DFT results

Ca2Mg(NO3)6·12H2O (space group R-3) by r2SCAN+rVV10 shifted to the HSE06 gap -> refractive index in the long-wavelength limit 1.55, ε_inf 2.40, n(589 nm) 1.57, long-wavelength Δn 0.021, birefringence at 589 nm 0.023, reciprocal dispersive power 48
KSbCl6 (space group C2/c) by r2SCAN+rVV10 shifted to the HSE06 gap -> refractive index in the long-wavelength limit 1.77, ε_inf 3.15, n(589 nm) 1.82, long-wavelength Δn 0.015, birefringence at 589 nm 0.021, reciprocal dispersive power 21
Tl4TeBr2 (space group I-42d) by r2SCAN shifted to the HSE06 gap with spin–orbit coupling -> refractive index in the long-wavelength limit 2.99, ε_inf 8.96, n(589 nm) 3.83, long-wavelength Δn 0.141, birefringence at 589 nm 0.301, E_onset (direct absorption, α = 1/μm) 1.51 eV
HgZnO2 (space group R-3m) by r2SCAN shifted to the HSE06 gap -> refractive index in the long-wavelength limit 2.35, ε_inf 5.54, n(589 nm) 2.48, long-wavelength Δn 0.386, birefringence at 589 nm 0.430, E_onset (direct absorption, α = 1/μm) 2.97 eV
C14H12F3NO4 (space group P-1) by r2SCAN+rVV10 shifted to the HSE06 gap -> refractive index in the long-wavelength limit 1.75, ε_inf 3.05, n(589 nm) 1.84, long-wavelength Δn 0.514, birefringence at 589 nm 0.685, E_onset (direct absorption, α = 1/μm) 3.27 eV
Pb2Rh2O7 pyrochlore by r2SCAN shifted to the HSE06 gap -> refractive index in the long-wavelength limit 3.93, ε_inf 15.5, n(589 nm) 4.42, E_onset (direct absorption, α = 1/μm) 1.42 eV, calculated excess of the optical onset over the energy gap 0.28 eV, E_onset (direct absorption, α = 10/μm) 1.53 eV
Rb3HoTm2O6 (space group C2/m) by r2SCAN shifted to the HSE06 gap -> refractive index in the long-wavelength limit 1.82, ε_inf 3.32, n(589 nm) 1.85, long-wavelength Δn 0.057, birefringence at 589 nm 0.060, reciprocal dispersive power 44
LiV3O6(TeO3)2 (space group P-1) by r2SCAN shifted to the HSE06 gap -> refractive index in the long-wavelength limit 2.26, ε_inf 5.13, n(589 nm) 2.39, long-wavelength Δn 0.195, birefringence at 589 nm 0.268, reciprocal dispersive power 12
Mn4P6ON12 (space group I-43m) by r2SCAN shifted to the HSE06 gap -> refractive index in the long-wavelength limit 1.99, ε_inf 3.98, n(589 nm) 2.03, reciprocal dispersive power 38, E_onset (direct absorption, α = 1/μm) 4.65 eV, calculated excess of the optical onset over the energy gap 0.35 eV
C6H4N2O6 (space group P2_1/c) by r2SCAN+rVV10 shifted to the HSE06 gap -> refractive index in the long-wavelength limit 1.95, ε_inf 3.81, n(589 nm) 2.08, long-wavelength Δn 0.567, birefringence at 589 nm 0.732, reciprocal dispersive power 8.2
SrYbI2F2 (space group P4mm) by r2SCAN+rVV10 shifted to the HSE06 gap -> refractive index in the long-wavelength limit 1.86, ε_inf 3.45, n(589 nm) 1.90, long-wavelength Δn 0.068, birefringence at 589 nm 0.075, reciprocal dispersive power 28
K4NpO5 (space group P-1) by r2SCAN shifted to the HSE06 gap -> refractive index in the long-wavelength limit 1.77, ε_inf 3.13, n(589 nm) 1.80, long-wavelength Δn 0.058, birefringence at 589 nm 0.058, reciprocal dispersive power 32